Calculated properties

Crystal, Symmetry, Case, Method, max. power factor/τ (T = 300 K) [×10¹⁰ W/(m K² s)], max. power factor/τ (T = 600 K) [×10¹⁰ W/(m K² s)], max. power factor/τ (T = 900 K) [×10¹⁰ W/(m K² s)]
NaNb3O8, Ibam, holes, HSE06 + SOC, 21, 36, 46